Computed values

r2SCAN gives NdThCo4 (R3m) a shear modulus of 29 GPa and a Young's modulus of 78 GPa.
HSE06 predicts that Dy3Cu3Sb4 (I-43d) (remark: 4f levels left out) has a calculated band gap of 0.6 eV.
HSE06 gives K2PtC2 (P-3m1) a calculated band gap of 1.6 eV.
DD-RSH-CAM with spin-orbit coupling gives CaY2Se2S2 (P2/m) a calculated excess of the least direct gap over the band gap by DD-RSH-CAM of 0.00 eV.